crystal  space group  system  theory  remark  average ε∞  long-wavelength refractive index n∞ averaged over polarisation directions
BaCu2O2  I41/amd  under +6.75% shear between [001] and [100]  DFT-PBEsol  doubtful  6.305  2.511